Computed values

Calculations on K2ErBiSe4 [P2/m] with r2SCAN+rVV10 yield a ΔE_f of -1.49 eV/atom.

With r2SCAN, we obtain for Ca2HgO2Br2 [C2/m] a ΔE_f of -2.12 eV/atom.

Calculations on Ca2MgPd2 [P4/mbm] with r2SCAN yield a ΔE_f of -0.59 eV/atom.

Calculations on Fe3Ru [P4/mmm] with r2SCAN yield a ΔE_f of 0.02 eV/atom.

Calculations on indium [Fddd] with r2SCAN yield a ΔE_f of 0.00 eV/atom.

Calculations on Rb2GdYO4 [P-3m1] with r2SCAN yield a ΔE_f of -2.91 eV/atom.

With r2SCAN, we obtain for ErNi4P2 [P42/mnm] a ΔE_f of -0.88 eV/atom.

Calculations on Ra2CmO4 [Pbam] with r2SCAN yield a ΔE_f of -2.81 eV/atom.

With r2SCAN+rVV10, we obtain for (H3O)2GeF6·2H2O [P21/c] a ΔE_f of -1.62 eV/atom.

Calculations on CaNi2Si [Cmcm] with r2SCAN yield a ΔE_f of -0.51 eV/atom.

With r2SCAN, we obtain for KCd2AtO6 [R3] a ΔE_f of -0.90 eV/atom.

Calculations on C15H20O3 [P21] with r2SCAN+rVV10 yield a ΔE_f of -0.20 eV/atom.

With r2SCAN+rVV10, we obtain for PdSn2Cl6 [P21/c] a ΔE_f of -1.05 eV/atom.

With r2SCAN, we obtain for Sc2Pt3Sn [P-3m1] a ΔE_f of -1.07 eV/atom.

Calculations on CsCuCdO2 [P2/c] with r2SCAN yield a ΔE_f of -1.10 eV/atom.

With r2SCAN+rVV10, we obtain for CsBiHgTe3 [Cmcm] a ΔE_f of -0.58 eV/atom.

With r2SCAN, we obtain for CaPd2 [P63/mmc] a ΔE_f of -0.69 eV/atom.

With r2SCAN, we obtain for Fe2Ni5Pt2 [C2/m] a ΔE_f of -0.09 eV/atom.

Calculations on HfBe2 [P6/mmm] with r2SCAN yield a ΔE_f of -0.20 eV/atom.

With r2SCAN, we obtain for Ca6AgZn [I4/mmm] a ΔE_f of -0.13 eV/atom.

Calculations on Cs2VO(P2O7) [Pnma] with r2SCAN+U yield a ΔE_f of -2.57 eV/atom.

Calculations on YScSi2 [Amm2] with r2SCAN yield a ΔE_f of -0.85 eV/atom.

Calculations on Ca3Bi5 [I-4m2] with r2SCAN+rVV10 yield a ΔE_f of -0.62 eV/atom.

Calculations on MgWB4 [Immm] with r2SCAN yield a ΔE_f of -0.29 eV/atom.